Na2In2B2P4O18H2 in P2_1/c was studied in r2SCAN meta-GGA, where its B 2p PDOS per atom integrated over occupied states equals 1.1, its occupied B 2p band center relative to the valence band maximum equals -6.32 eV, its P 3p PDOS per atom integrated over occupied states equals 1.1, its occupied P 3p band center relative to the valence band maximum equals -4.98 eV, its O 2p PDOS per atom integrated over occupied states equals 5.0 and its occupied O 2p band center relative to the valence band maximum equals -2.72 eV. Sn2La5Sb2 in Cmce was studied in r²SCAN+rVV10, where its ρλ figure of merit along the worst transport axis equals 61.5 ×10⁻¹⁶ Ω m² and its transport spin polarisation equals 34 %.